DFT results

## aqueous-phase reaction of OH⁻ with Ge(OH)₃-GeH₃ (Ge cluster model) that breaks the Ge-Ge bond, associative pathway, 3 additional explicit waters, etchant concentration 1 mol/L
ωB97M-V/SMD//B3LYP-D4 results
remark: this method missed its lab check; the change with temperature is unreliable; ωB97M-V's barriers for Ge and SiGe are far above those from measured etch rates
Gibbs energy barrier at 80 °C (largest rise from the reactants or any minimum reached first): 89.0 kJ/mol
log10 of the Eyring rate per bond in s⁻¹ (80 °C, 1 mol/L of etchant): -0.3

## neutral Si atom interacting with a neutral Kr atom in vacuum, spin-polarized (unrestricted), lowest state found
scalar-relativistic r2SCAN results
expectation value of S² (1.8 Å apart): 2.02
expectation value of S² (2 Å apart): 2.02
expectation value of S² (2.2 Å apart): 2.02
expectation value of S² (2.4 Å apart): 2.02
expectation value of S² (2.6 Å apart): 2.01
expectation value of S² (2.8 Å apart): 2.01